r²SCAN gives Na₂PbSe₄Si [I4̄2m] a theoretical VBM–CBM gap of 0.90 eV.